Computed values

monoclinic Pb3 Se2 Te1 [C2/m]
functional: HSE06
mean atomic volume: 31.1 Å³/atom

monoclinic Ag1 Al2 Au1 O4 [C2/m]
functional: r²SCAN
mean atomic volume: 11.1 Å³/atom

monoclinic Cs1 Mg1 Te2 Tl1 [C2/m]
functional: AM05
mean atomic volume: 40.3 Å³/atom

Fe4IrAl5 [P4/mmm]
functional: MACE-MPA-0 (machine-learned potential)
mean atomic volume: 12.1 Å³/atom

monoclinic As1 Sc3 Te1 [P21/m]
functional: PET-MAD-S 1.6 (machine-learned potential)
mean atomic volume: 22.6 Å³/atom

orthorhombic Ag1 Au1 Ba1 F12 [Pmm2]
functional: rev-vdW-DF2
mean atomic volume: 16.8 Å³/atom

tetragonal Cd1 Hg2 S4 Sn1 [I-4]
functional: PBEsol
mean atomic volume: 27.0 Å³/atom

tetragonal Ag2 Co3 Cu2 [I4mm]
functional: EAM (force field)
mean atomic volume: 13.3 Å³/atom

GaAl3BAs5 [R3m]
functional: r²SCAN
mean atomic volume: 21.1 Å³/atom

monoclinic Al3 Ga2 P2 Sb3 [Cm]
functional: PBEsol
mean atomic volume: 25.3 Å³/atom

trigonal Cs2 H6 Mn1 Na1 [P-3m1]
functional: PBEsol
mean atomic volume: 18.5 Å³/atom

tetragonal Cd1 Hg4 S1 Se4 [I-4m2]
functional: PBEsol
mean atomic volume: 28.0 Å³/atom

monoclinic Ga1 Sn3 Ti2 [Pm]
functional: r²SCAN
mean atomic volume: 19.8 Å³/atom

Ag4InSnSb2 [Pmm2]
functional: PBEsol
mean atomic volume: 21.8 Å³/atom

rhombohedral F6 Sn1 Sr1 [R-3m]
functional: mBEEF
mean atomic volume: 14.2 Å³/atom

Ta3WMo8 [Immm]
functional: EAM (force field)
mean atomic volume: 16.2 Å³/atom